Computed values

crystal & space group & case & functional & result & measured \\
\hline
Ca2O8Zr3 & Pm & spin polarisation off & r²SCAN & ρ_calc 4.72 g/cm3; cohesive energy per atom 6.97 eV per atom & - \\
MnO & Cmmm & - & r²SCAN+U & ρ_calc 4.79 g/cm3; E_hull (compound itself excluded from the hull) 48 meV per atom & MnO (manganosite, Fm-3m): density = 5.364 g/cm³ \\
Mg2Ir5ZnB2 & P4/mbm & - & GGA-PBE & ρ_calc 13.83 g/cm3; E_hull (compound itself excluded from the hull) -79 meV per atom; cohesive energy per atom 5.77 eV per atom; DOS at the Fermi level 0.36 per eV per atom & - \\
RuSiZr & Pnma & - & r²SCAN & ρ_calc 7.57 g/cm3; E_hull (compound itself excluded from the hull) 15 meV per atom; cohesive energy per atom 6.54 eV per atom; DOS at the Fermi level 0.31 per eV per atom & - \\